We ran optB88-vdW//rev-vdW-DF2 on CH3OH(ads) on Ru(0001) (1.9 CH3C5H4/nm² preadsorbed) (1.59 nm² of surface per periodic cell) (remark: the same calculation in rev-vdW-DF2 missed its lab check on clean surfaces; the clean surface's cell may differ in width) and found that its adsorption energy penalty vs. the clean surface (positive = weaker binding) is 0.14 eV.

When *CCHCH2CHCCHCHC + *O → *CCHCHCHCCHCHC + *OH on Pt(111) is calculated with optB88-vdW//rev-vdW-DF2 (remark: the same calculation in rev-vdW-DF2 missed its lab check), the activation barrier from reactants adsorbed at infinite separation is 1.52 eV.

We ran r2SCAN meta-GGA on substitutional Y (Y_Nb) in niobium metal (Im-3m) (remark: not checked against measurements) and found that its dissolution energy of Y, referenced to bulk Y is 1.56 eV.

We ran r2SCAN meta-GGA on substitutional S (S_Ge) in diamond-cubic germanium (minimum-energy configuration at every charge state) and found that its principal value of the isotropic elastic dipole tensor, P, for q = +1 and EF = E_VBM (positive = expansive) is 2.8 eV.

When an In atom (bonded to 6 O; 2.75 Å from the defect) at interstitial H (charge +1; as a hydroxyl; nearest metals Zn at 2.4 Å, Ga at 2.6 Å, Zn at 2.6 Å, Zn at 2.7 Å and In at 2.8 Å) in amorphous In-Ga-Zn oxide (In:Ga:Zn = 5:1:6) is calculated with r2SCAN meta-GGA (remark: such values missed their lab check, which had only other elements; a learned potential made the glass), the C_Q (e²qQ/h) of ¹¹⁵In is 188 MHz and the electric field gradient asymmetry parameter is 0.50.

We ran HSE06 hybrid DFT on N_O + H near the interface of amorphous Al2O3 on amorphous InGa3Zn2O8 (z = 6.3 Å into amorphous InGa3Zn2O8, with z = 0 at interface 1) (remark: one site in one model; the passivant doesn't stay bonded at the defect) and found that its total spin magnetic moment (q = +5) is 1 μB and its max. Hirshfeld spin per atom (N, q = +5) is 0.49 μB.

When the wet-etch cleavage of the Si–O linkage of the Si cluster Si(SiH3)3–OH by water in aqueous medium (microsolvated by 3 additional waters, in pure water, associative channel) is calculated with ωB97M-V/SMD//B3LYP-D4 (remark: this method missed its lab check), the G_rel of the reactant complex (RC) at 25 °C, with the infinitely separated reactants set to zero is 13.1 kJ/mol, the G_rel of the Si–O bond-forming, H-transfer transition state TS1 (25 °C, zero at separated reactants) is 100.8 kJ/mol, the free energy of the adduct intermediate relative to the isolated reactants at 25 °C is 96.5 kJ/mol, the free energy at 25 °C of the transition state TS2 for Si–O cleavage with 2-fold H transfer relative to the reactants at infinite separation is 97.0 kJ/mol and the Gibbs free energy of the product complex relative to the separated reactants at 25 °C is 13.6 kJ/mol.

We ran DD-RSH-CAM on a substitutional N impurity at the Se site (N_Se) in MgZn3Se4 (P-43m) (alloy with an ordered atomic arrangement) (remark: a lower state may be missing; this method missed its lab check) and found that its ε(0/-1) − Ev is 0.64 eV and its Ec − ε(0/-1) is 2.73 eV.

When a substitutional P impurity at the C site paired with a substitutional vanadium impurity at the Si site in 4H-silicon carbide (4H polytype, charge +1, spin 1/2, on the quasi-cubic site of C and the quasi-cubic site of Si, about Cs symmetry, nucleus: Si with 3 C at 1.86 to 1.87 Å and 1 P at 2.17 Å, 3.76 Å from the atom with the most spin, mean of 2 alike) is calculated with HSE06 hybrid DFT (remark: the isotropic part lacks core polarization), the eigenvalue of A(²⁹Si) closest to zero is -6.39 MHz, the ²⁹Si principal hyperfine coupling constant (intermediate in magnitude) is -6.62 MHz and the largest-magnitude principal component of A(²⁹Si) is -9.67 MHz.

We ran CCSD(T)//ωB97X-D3(BJ) (ωB97X-V for some structures) on gas-phase GeH4 activation by Ru(C6H6) through oxidative addition to yield RuH(C6H6)(GeH3) (remark: the same calculation in ωB97M-V missed its lab check on transition metals' reaction enthalpies) and found that its H(products) − H(reactants) at 298 K is -194.0 kJ/mol.

When Si on the Hf site paired with an O-site vacancy (Si_Hf–V_O) in hafnon (hafnium orthosilicate) (charge 0, atom: O with 2 Si at 1.67 to 1.71 Å and 1 Hf at 2.19 Å, 1.7 Å from the defect) is calculated with PBEsol ΔSCF on r2SCAN geometries (remark: such values missed their lab check), the ΔBE(O 1s) vs. defect-free bulk is 1.40 eV.

When the reaction Si-O + NH3 → Si-NH2 + H-O of one molecule with one Si-O bond in glassy SiO2 of low density (one bond selected for low TS and product energies, r = 1.63 Å, CN(attacked Si) = 4 O, CN(leaving O) = 2 Si, angle at the leaving atom 160°) is calculated with PBE0-D3(BJ) on r2SCAN+rVV10 geometries (remark: not checked against measurements; the glass is a bond-switching model), the ΔE(free molecule + empty glass → pre-reaction complex) is -0.85 eV.

We ran HSE06 on r2SCAN geometries on an In atom (bonded to 5 O; 3.95 Å from the defect) at an O vacancy with one H 3.8 Å away (charge -1; as H on metal; the missing O was bonded to 3 In; the metals nearest to the vacant site are In at 1.8 Å, In at 1.9 Å, In at 2.2 Å, In at 3.5 Å and In at 3.5 Å) in amorphous In2O3 (remark: such values missed their lab check, which had only other elements; a learned potential made the glass; it may ionize in a larger cell; metals trap two of the electrons, and in HSE06 such forms are almost never as stable as charge +1) and found that its C_Q (e²qQ/h) of ¹¹⁵In is 237 MHz.

We ran LC-ωPBE-D3(BJ)/SMD//B3LYP-D4 on the aqueous cleavage of the Al-O bond of Al(OH)F(H2O)-OAl(OH)2(H2O) (a cluster model of Al2O3) by acid hydrolysis with H3O⁺ (3 further explicit waters, etchant at 1 mol/L, hydrolysis) (remark: this method missed its lab check; includes the metal's uptake of water; the metal may hold too few waters; forms with a further bridge, which can be much lower, were left out) and found that its Gibbs free energy of the product complex relative to the separated reactants at 25 °C is -36.2 kJ/mol.

When gaseous Co(Me-amd)Cl (Me-amd: N,N'-dimethylacetamidinate) is calculated with ωB97M-V//ωB97X-D3(BJ), the GS spin multiplicity is 4.

When disilicon dinitride oxide (Cmc2_1) (sinoite structure (lattice parameters c < b < a), tension along [001] under uniaxial stress) is calculated with DFT (PBEsol), the true stress at 15% tensile strain is 40.5 GPa, the true stress at 17.5% tensile strain is 44.4 GPa, the true stress at 20% tensile strain is 46.5 GPa, the true stress at 21% tensile strain is 46.6 GPa, the true stress at 22.5% tensile strain is 46.3 GPa and the true stress at 25% tensile strain is 43.4 GPa.